DFT results

PBEsol predicts that Zn3BeS3Se(11-20) surface (R3m) (5.6-Å-thick slab) has a calculated VBM–CBM gap of 2.17 eV.

LDA predicts that Al4GeO8(001) surface (C2/m) (22.7-Å-thick slab) has an electron affinity χ of 4.73 eV.

HSE06 predicts that SnPb2SeTe2(100) surface (Imm2) (6.7-Å-thick slab) (remark: doubtful: the step to a band edge, which was taken from another method's bands, may not hold here) has a calculated VBM–CBM gap of 0.24 eV.

PBEsol gives a two-dimensional structure of YCl a workfunction of 4.73 eV.

PBEsol predicts that the neutral point defect V_Mg (6-fold site) in Ti3Mg2O8 (P63mc) (periodic cell with 26 atoms) has a calculated largest energy gap near the Fermi level of 2.460 eV and a calculated occupied-unoccupied gap of 0.000 eV.

r2SCAN predicts that B20 NiSi(001) surface (P213) (6.7-Å-thick slab) has an average nearest-neighbor distance of 2.299 Å, a z_max − z_min of the slab's atomic positions of 5.294 Å and a shortest interatomic distance d_min of 2.268 Å.

HSE06 gives GaAlTi2O6 (R3) a largest single-site spin moment (m_max) of 0.708 μ_B.

PBE gives Sc2InAl2N5 (C2/m) a shortest interatomic distance d_min of 2.069 Å.

r2SCAN+rVV10 gives the neutral point defect W_Mo in Mo2WNbSe8 (P-6m2) (periodic cell with 36 atoms) a mean radial displacement of the defect's first coordination shell (positive outward) of -0.002 Å and a maximum host-atom displacement Δr_max of 0.005 Å.

HSE06 predicts that a two-dimensional structure of YKF2I2 (R3m) (3-layer stack) has a calculated VBM–CBM gap of 0.00 eV.

LDA gives the point defect N_O in InCuO2 (P63/mmc) (doped with 25% nitrogen) a unit cell dimension a of 3.262 Å, a lattice constant c of 11.47 Å, an average nearest-neighbor distance at the doped site of 1.741 Å and a relative change in volume per atom of 0.574 %.

PBEsol predicts that the neutral point defect V_Cu in CuBS2 (I-42d) (supercell size: 32 atoms, reference: pure elements) has an E_form of 0.62 eV.